DFT results

r2SCAN ΔSCF on r2SCAN+rVV10 geometries predicts that an O atom (in O3; bonded to 2 O) of reacted O3 (turned into ClO3 (with Cl from the slab, on Si)) on α-cristobalite SiO2(101) with 4.9 Cl per nm² (coverage 0.61 per nm²) (remark: not checked against measurements; other products may be lower) has an initial-state part of the O 1s shift (relative to O bonded to 2 O in gaseous O3) of -2.86 eV.